With r2SCAN, we obtain for a single boron impurity atom in Ti2NbC3 (space group Pnma) a solution energy of B on the C site of -0.15 eV, a C-site substitutional solution enthalpy of B at solute saturation of 0.88 eV and a B_C defect relaxation volume ΔV_rel of 2.1 Å^3. Calculations on a single boron impurity atom in ordered Ta2.5Nb0.5C2 (space group C2/m) with r2SCAN yield a solution energy of B on the C site of -0.56 eV, a C-site substitutional solution enthalpy of B at solute saturation of 0.57 eV and a B_C defect relaxation volume ΔV_rel of 2.0 Å^3. With r2SCAN, we obtain for a dilute B solute in Ti5Al2C3 (space group R-3m) a solution energy of B on the C site of -0.45 eV, a C-site substitutional solution enthalpy of B at solute saturation of 1.10 eV and a B_C defect relaxation volume ΔV_rel of 3.0 Å^3.